DFT results

r²SCAN+rVV10//rev-vdW-DF2 predicts that the reaction MoO(acac)2* → MoO(acac)* + acac* on Mo(111) (acac: acetylacetonate) (remark: the same calculation in rev-vdW-DF2 missed its lab check; the saddle has no imaginary mode on a rigid slab; the barrier may be far too high, as the path may not begin at the reactant's lowest pose; DFT didn't follow the whole path) has a forward activation barrier from the adsorbed reactant of 0.30 eV. r²SCAN+rVV10//rev-vdW-DF2 gives the reaction Ir(hfac)(CO)2* → Ir(CO)2* + hfac* on Ir(211) precovered with 5.5 H per nm² (1.82 nm² cell, hfac: hexafluoroacetylacetonate) (remark: the same calculation in rev-vdW-DF2 missed its lab check on clean surfaces' barriers) a forward activation barrier from the adsorbed reactant of 0.37 eV, a transition-state energy referenced to the vapor-phase reactant of -3.35 eV and a ΔEa,app (covered − clean), with gas-phase reference states of 1.32 eV. r²SCAN+rVV10//rev-vdW-DF2 predicts that the reaction Rh(acac)(cod)* → Rh(acac)* + cod* on Rh(211) precovered with 11.2 B per nm² (1.78 nm² cell, acac: acetylacetonate, cod: 1,5-cyclooctadiene) (remark: the same calculation in rev-vdW-DF2 missed its lab check on clean surfaces' barriers; the surface itself rearranges; the barrier may be far too high, as the path may not begin at the reactant's lowest pose; DFT didn't follow the whole path; the slab's lower magnetic state isn't used) has a forward activation barrier from the adsorbed reactant of 0.80 eV. r²SCAN+rVV10//rev-vdW-DF2 predicts that the reaction Ru(CH2CHCHCH2)(PhEt)* → Ru(CH2CHCCH2)(PhEt)* + H* on Ru(10-15) precovered with 5.9 O per nm² (1.69 nm² cell, PhEt: ethylbenzene) (remark: the same calculation in rev-vdW-DF2 missed its lab check on clean surfaces' barriers; the layer rearranges into a higher form than its reference, and a lower one may exist; the search may have missed a lower arrangement of the layer) has a forward activation barrier from the adsorbed reactant of 0.65 eV and a transition-state energy referenced to the vapor-phase reactant of -2.67 eV.